Simulation summary

Crystal & Symmetry & Case & Functional & Remark & Result \\
\hline
monoclinic HfO₂ & - & Os replacing Hf (Os_Hf), total magnetization (μB): 1 for q = -1, 0 for q = -2 & r²SCAN & the carrier changes its orbital on the way; the host also self-traps holes; from an extrapolated curve; such barriers missed their lab check, and real ones can be far lower & classical capture barrier from the configuration-coordinate curves (hole capture at charge -2) 2.05 eV \\
low-density a-InGaZnO₄ (ρ = 5.53 g/cm³) & - & hydroxyl's O at interstitial H (charge +1) & HSE06 on r2SCAN geometries & such values missed their lab check; a learned potential made the glass; some sites aren't minima in HSE06; some sites include a lasting rearrangement of the glass & size of the quadrupole coupling C_Q of ¹⁷O (mean over 32 sites) 5.98 MHz; size of the quadrupole coupling C_Q of ¹⁷O (lowest of 32 sites) 3.24 MHz; size of the quadrupole coupling C_Q of ¹⁷O (highest of 32 sites) 7.48 MHz; scatter (1σ) of the size of the quadrupole coupling C_Q of ¹⁷O (over 32 sites) 0.98 MHz; size of the quadrupole coupling C_Q of ¹⁷O (mean over the 5 sites where it's bonded to 1 Ga and 2 Zn) 6.07 MHz; size of the quadrupole coupling C_Q of ¹⁷O (mean over the 4 sites where it's bonded to 2 In) 6.37 MHz \\
interstitial Cu in organosilicate glass (SiCOH) with a CH3/Si ratio of 2/3 & - & defect charge +2, E_F at mid-gap, mean over cells (lowest-energy site in each) & r²SCAN & not checked against measurements; the glass is a bond-switching model & solution energy (against bulk Cu) 5.45 eV; solution energy (against a free Cu atom) 1.55 eV \\
gaseous InH3⁻ & - & doublet, anion of: indium trihydride & ωB97X-D3(BJ) & - & In-H distance (center to ligand) 1.784 Å; H-In-H angle 111 degrees \\
a Si vacancy near the interface of Si4O5N2 on Si(001) & - & 3.3 Å into the Si from interface 2, at a site bonded to 4 Si, Fermi level at the VBM of Si, against Si & HSE & one site in one model; includes a wider rearrangement of the stack; the carrier is trapped on other atoms nearby; not converged with the cell's size; not checked against measurements & formation energy (charge +1) 2.58 eV \\
interstitial F at the coincidence interface of Si-terminated CoSi2(111) with two sheets of graphene & - & one solute in every 1.10 nm², 3:7 surface cells coincident, 10.9° twist, graphene lattice strained by 0.1% and 0.1% & RPBE+D4 & not checked against measurements; an idealized interface, with no sites tried inside the graphene & segregation energy from an interstitial site in bulk CoSi2 (negative if bound) (most stable site) -4.29 eV \\
gas-phase dissociative electron attachment e⁻ + PH2Et → PHEt⁻ + H & - & - & CCSD(T)//ωB97X-D3(BJ) & not checked against measurements & thermochemical threshold energy at 0 K 2.44 eV \\
O vacancy with added 2 F near the interface of orthorhombic Hf0.5Zr0.5O2(100) on amorphous SiO2 & - & 0.3 Å deep in the o-phase Hf₀.₅Zr₀.₅O₂, relative to interface 1 & HISS & one site in one model; the defect moves or rebonds away from this site; the same calculation in HSE06 missed its lab check & transition level above valence band of orthorhombic Hf0.5Zr0.5O2 (+2/+1) 1.67 eV \\
a-Al₂O₃ (7.2 OH/nm²) & - & reaction [C5H7O2]* + MoOCl4 → Cl* + [C5H7O2]MoOCl3* at a full inhibitor layer of acetylacetone (enol) (bound by Hacac + OH* → C5H7O2* + H2O; 3.6 per nm²), surface cell area 1.11 nm² & optB88-vdW//r2SCAN+rVV10 & not checked against measurements; a higher saddle may lie on the way; an unconfirmed saddle; one patch of a glass that a learned potential made; the adsorbed precursor is ionized, so this holds only at about one per cell; the slab has a lower form & activation barrier (from the adsorbed state) 3.15 eV \\
reaction [Ru(HO₂)₂(H₂O)₄]⁺ + HO₂⁻ ⇌ [Ru(HO₂)₃(H₂O)₃] + H₂O in water & - & ligand, in any protonation state: peroxide & PBE0-D3(BJ)/SMD//B3LYP-D4 with no outer waters & the same calculation in ωB97M-V/SMD missed its lab check; the method's mean absolute error on like measurements is 8.8 log units & log10 of the binding constant at 25 °C 16.0 \\
surface reaction CH₂NCCH* + O* ⟶ CHCNCH* + OH* on the Ru(101̄1) slab & - & - & harmonic transition-state theory on r2SCAN+rVV10//rev-vdW-DF2 & the same calculation in rev-vdW-DF2 missed its lab check on barriers & log10 of the forward rate constant in s⁻¹ (200 °C, per site at unit coverages) -6.4; log10 of the forward rate constant in s⁻¹ (300 °C, per site at unit coverages) -2.9; log10 of the forward rate constant in s⁻¹ (400 °C, per site at unit coverages) -0.4; log10 of the backward rate constant in s⁻¹ (300 °C, per site at unit coverages) 1.4 \\
gas-phase dissociative ionization e⁻ + Al(allyl)Me2 → Al(allyl)Me + CH3⁺ + 2 e⁻ & - & - & ωB97M-V//ωB97X-D3(BJ) & not checked against measurements & thermochemical threshold energy at 0 K 13.25 eV \\
1T-HfS₂ & - & B interstitial (Bᵢ) & HSE & a lower state may be missing; the guest may have taken a host atom's site; this method missed its lab check & highest stable charge 3 e \\
Zr on W's site in amorphous W2N & - & mean over sites & PBEsol on r2SCAN geometries & not checked against measurements; a learned potential made the glass; some hops differ from the host atom's; sites were chosen for an easy hop of the host's atom & binding energy to a neighbouring W vacancy (positive if they attract) 0.46 eV \\
Pca2₁ ZrO₂ with 12.5% Al on cation sites, compensated by vacancies on 3.12% of O sites & - & stress-free, Zr₂₈Al₄O₆₂ SQS supercell, one configuration & r2SCAN+rVV10 & the polar phase is strongly distorted & mean Bader charge of Al 2.59 e; mean Bader charge of Zr 2.68 e; mean Bader charge of O -1.38 e \\
a parallel bilayer of WSe2 in AbA BcB stacking & - & at -2% biaxial strain, sites lettered from the bottom, anions in capitals & r2SCAN+rVV10 & not checked against measurements & electron transfer from the lower layer to the upper 1.17 ×10¹² cm⁻² \\
Si-doped InGaZnO₄ (R3m, 6.25% of Zn sites, 7.7×10²⁰ cm⁻³) & - & layered Ga/Zn ordering, periodically repeated neutral impurities of C_s symmetry, r2SCAN lattice of the pure host crystal, spin-orbit coupling not included & TASK on r2SCAN geometries & the same calculation in HSE06 missed its lab check & rise of the absorption edge (undoped host with as many electrons in rigid bands) 1.362 eV; optical effective mass (undoped host with as many electrons in rigid bands) 0.507 m_e; unscreened plasma energy (undoped host with as many electrons in rigid bands) 2.04 eV \\
single V atom on S-deficient freestanding monolayer 1T-HfS₂, with a closest pair of S atoms removed from the top and bottom surfaces & - & TS for passing through the sheet & r2SCAN+rVV10 & the spin state depends on the k-mesh & Hirshfeld moment of V 2.85 μB; net spin moment 3 μB \\
single HCl molecule on a suspended graphene membrane with a nanopore left by one missing six-membered ring and 6 oxygen atoms replacing the rim carbons & - & at the saddle point for passage through the sheet & r2SCAN+rVV10 & within the noise & imaginary wavenumber along the path with the sheet held still 91 cm-1 \\
CH₃CCHCCH₂ adsorbate on the Co/Si-terminated CoSi₂(110) facet & - & - & rev-vdW-DF2 & this method missed its lab check & formation energy (against CH4(g) and H2(g)) 4.00 eV \\
wurtzite AlN with Mg on 2.08% of the cation sites and O on 2.08% of the anion sites & - & stress-free, one quasi-random Al47MgN47O cell & r2SCAN+rVV10 & - & effective coordination number of Al 4.0; mean bond length of Al 1.888 Å; effective coordination number of Mg 4.0; mean bond length of Mg 2.020 Å; effective coordination number of N 4.0; mean bond length of N 1.889 Å \\
α-cristobalite SiO₂(101) surface with a coverage of 4.9 F/nm² & - & etch step (*O)SiF3 + CF4(g) → *OCF3 + SiF4(g) (CF4 breaking the last Si-O back bond; once the site has reacted with 2 HF), cell area 1.63 nm² & r2SCAN+rVV10 & charges from the smooth valence density & Bader charge of the reacting Si atom at the transition state 3.30 e; Bader charge of the reacting O atom at the transition state -1.57 e; Bader charge of the reacting C atom at the transition state 2.65 e; Bader charge of the reacting F atom at the transition state -0.84 e \\
amorphous indium gallium zinc oxide with an atomic ratio of In:Ga:Zn = 1:1:4 & - & O atom (bonded to 1 Ga and 2 Zn; 2.96 Å from the defect) at an O vacancy (charge +2; the missing O was bonded to 1 In and 3 Zn; nearest metals Zn at 2.4 Å, Zn at 2.4 Å, Zn at 2.4 Å, In at 2.6 Å and Zn at 3.1 Å) & HSE06 on r2SCAN geometries & such values missed their lab check; a learned potential made the glass; includes a lasting rearrangement of the glass & quadrupole coupling C_Q of ¹⁷O 3.58 MHz \\
SrSnO₃ (perovskite) & - & (001)-oriented film under -1% biaxial strain, space group P21/m, pseudocubic setting with a ≤ b & r2SCAN+rVV10 & this method missed its lab check; r2SCAN+rVV10 missed a lab check of how strain shifts anatase's soft mode & soft-mode frequency along a 153 cm-1; soft-mode frequency along b 152 cm-1; soft-mode frequency along c 153 cm-1; soft-mode share of the ionic permittivity along a 0.22; soft-mode share of the ionic permittivity along b 0.29; soft-mode share of the ionic permittivity along c 0.11 \\
amorphous In-Ga-Zn oxide (In:Ga:Zn = 2:1:2) & - & O atom (bonded to 2 In, 1 Ga and 1 Zn; 2.58 Å from the defect) at an O vacancy holding two H (charge 0; as two H on metals; the missing O was bonded to 1 In, 1 Ga and 2 Zn; nearest metals Zn at 2.0 Å, Zn at 2.0 Å, Ga at 2.5 Å, In at 2.8 Å and Zn at 3.1 Å) & HSE06 on r2SCAN geometries & such values missed their lab check; a learned potential made the glass; includes a lasting rearrangement of the glass & quadrupole coupling C_Q of ¹⁷O 2.84 MHz \\
w-GaN:Sc with Sc at 25% of cation sites & - & (0001) film, in-plane biaxial strain -3%, a single quasi-random Ga₃₆Sc₁₂N₄₈ configuration & DFT-LDA & not checked against measurements & lattice constant a 3.142 Å; lattice constant c 5.286 Å \\
O interstitial in amorphous Ga-Zn-O (Ga:Zn = 5:1) & - & charge 0, as a peroxide ion, with O bonded to Ga at 1.94 Å, Ga at 2.03 Å, and O bonded to Ga at 1.91 Å, Ga at 2.08 Å & r²SCAN & a learned potential made the glass & O-O bond length 1.506 Å; highest harmonic wavenumber of the defect's atoms, with the host held 874 cm-1; mean Bader charge of that O -0.72 e \\
initially clean Ir(111) after adsorption of 7.9 F atoms per nm² & - & 0.76 nm² supercell & r2SCAN+rVV10 & - & mean Bader charge (added F bonded to 1 Ir) -0.51 e; mean F-Ir bond length (added F bonded to 1 Ir) 1.901 Å \\
Cu2O(100) with 5.6 bridging OH per nm² (a model of copper's native oxide) & - & reaction CoCp(CO)2 → Co(C5H5)(CO)* + CO (CoCp(CO)2 = dicarbonyl(cyclopentadienyl)cobalt), 1.43 nm² cell, gas at 10 Pa & transition-state theory on optB88-vdW//r2SCAN+rVV10 & r2SCAN+rVV10 missed its lab check on sticking probabilities; a structure isn't fully relaxed & log10 of the net rate per site in s⁻¹, ignoring competing reactions (150 °C) -8.5; log10 of the net rate per site in s⁻¹, ignoring competing reactions (250 °C) -6.5; log10 of the net rate per site in s⁻¹, ignoring competing reactions (350 °C) -5.2; log10 of the net rate per site in s⁻¹, ignoring competing reactions (450 °C) -4.3 \\
MgO & Fm-3m & Al on Mg's site, charge +1, no free-carrier scattering, 1e20 defects/cm³, 300 K, relaxation-time approximation & r2SCAN + T-matrix and Boltzmann transport & this method missed its lab check on dopants that give free carriers; the defect's scattering is probably a little low & phonon frequency (below which 50% of the heat is carried) 6.3 THz; phonon mean free path (below which 50% of the heat is carried) 40 nm \\
otherwise hydrogen-terminated Si(110) surface & - & reaction BH3(g) → BH2* + H* (dissociative adsorption) at two bonded surface atoms (bare Ge and bare Ge), 1.25 nm² supercell & transition-state theory on rev-vdW-DF2//r2SCAN+rVV10 & r2SCAN+rVV10 missed its lab check on barriers & log10 of the rate constant of crossing the barrier in s⁻¹ (from the adsorbed state, 400 °C) 12.2 \\
4H-SiC & - & N replacing C adjacent to the H interstitial (N_C–Hᵢ), 4H polytype, charge 0, on the C site with 4 Si at 1.89 Å, atom: Si with 1 H at 1.66 Å, 3 C at 1.89 to 1.96 Å and 1 N at 1.93 Å, 1.7 Å from the defect & r2SCAN ΔSCF & such values missed their lab check; the frozen core may make Si's shifts 10 to 20% too large & core-level Si 2p binding-energy shift (relative to the same site in the perfect crystal) 0.44 eV; core-level Si 2p binding-energy shift (relative to the mean over Si's sites in the perfect crystal) 0.46 eV; initial-state part of the Si 2p shift (relative to the same site in the perfect crystal) 0.49 eV; final-state (screening) part of the Si 2p shift (relative to the same site in the perfect crystal) -0.05 eV \\